{"compound": "SiClCH₃* dissociation to CH₃* + SiCl* on Si-terminated MoSi₂(112) (tetragonal phase)", "method": "harmonic transition-state theory on RPBE//rev-vdW-DF2", "remark": "the surface itself rearranges", "log₁₀(k_−1/s⁻¹), reverse step, per site with θ = 1 for each reacting adsorbate, T = 300 °C": -1.0}
{"compound": "the reaction Al(CH3)2Cl* + CoCl2* → Al(CH3)2Cl2* + CoCl* on Al/Co-terminated CoAl(110)", "method": "harmonic transition-state theory on rev-vdW-DF2", "remark": "this method missed its lab check on barriers; a bond is so stretched that an adsorbate may be little more than its pieces; a pose with a barely broken bond is lower; the program warned about an electronic state; close to its periodic image, so may depend on the cell's size; only an estimate, as no saddle converged", "log₁₀(k_−1/s⁻¹), reverse step, per site with θ = 1 for each reacting adsorbate, T = 300 °C": 4.1}
{"compound": "reaction MoCp2Cl* + Al(CH3)3Cl* → Mo(CH3)Cp2Cl* + Al(CH3)2Cl* on Mo(110)", "method": "harmonic transition-state theory on r²SCAN+rVV10//rev-vdW-DF2", "remark": "the same calculation in rev-vdW-DF2 missed its lab check on barriers; close to its periodic image, so may depend on the cell's size; the barrier may be far too high, as the path may not begin at the reactant's lowest pose; only an estimate, as no saddle converged", "log₁₀(k_−1/s⁻¹), reverse step, per site with θ = 1 for each reacting adsorbate, T = 300 °C": -16.3}
{"compound": "reaction Si2H6* → 2 SiH3* on Si-terminated C54-TiSi2(111) precovered with 8.8 Si per nm²", "system": "1.36 nm² surface supercell", "method": "harmonic transition-state theory on RPBE//rev-vdW-DF2", "log₁₀(k_−1/s⁻¹), reverse step, per site with θ = 1 for each reacting adsorbate, T = 300 °C": -4.6, "common logarithm of the reaction probability per molecule striking the surface from the gas at 300 °C": -14.9}
{"compound": "H₂(ads) → 2 H(ads) on Ru(101̄5) covered with 5.9 C₂H₅ nm⁻²", "system": "1.35 nm² surface supercell", "method": "harmonic transition-state theory on optB88-vdW//rev-vdW-DF2", "remark": "the same calculation in rev-vdW-DF2 missed its lab check on clean surfaces' barriers; the layer rearranges into a lower form than its reference; the barrier may be too high, as the path starts above the reactants' lowest state; counts from the reactant's rearranged layer; the top may be too high, as its layer is in a higher form than the reactant's; the search may have missed a lower arrangement of the layer", "log₁₀(k_−1/s⁻¹), reverse step, per site with θ = 1 for each reacting adsorbate, T = 300 °C": 1.6}
{"compound": "RhH(PF₃)₃(ads) → RhH(PF₃)₂(ads) + PF₃(ads) on Rh(111)", "method": "harmonic transition-state theory on optB88-vdW//rev-vdW-DF2", "remark": "the same calculation in rev-vdW-DF2 missed its lab check on barriers; a bond is so stretched that an adsorbate may be little more than its pieces; a ligand is bound by another atom than usual; no saddle was found on the path", "log₁₀(k_−1/s⁻¹), reverse step, per site with θ = 1 for each reacting adsorbate, T = 300 °C": 7.9}
{"compound": "elementary step CHOH* → HCO* + H* on β-Mo₂N(001) (Mo/N termination)", "method": "harmonic transition-state theory on optB88-vdW//rev-vdW-DF2", "remark": "the same calculation in rev-vdW-DF2 missed its lab check on barriers", "log₁₀(k_−1/s⁻¹), reverse step, per site with θ = 1 for each reacting adsorbate, T = 300 °C": -1.9}
{"compound": "the reaction Al(CH3)2BrCl* → Al(CH3)2Cl* + Br* on Al-terminated Al3Ti(110)", "method": "harmonic transition-state theory on r²SCAN+rVV10//rev-vdW-DF2", "remark": "the same calculation in rev-vdW-DF2 missed its lab check on barriers; an adsorbate has partly split", "log₁₀(k_−1/s⁻¹), reverse step, per site with θ = 1 for each reacting adsorbate, T = 300 °C": 8.0}